Computed values

KNa$_{2}$Au$_{3}$Se$_{3}$ [P2$_{1}$/m]; HSE; theoretical least direct gap: 2.71 eV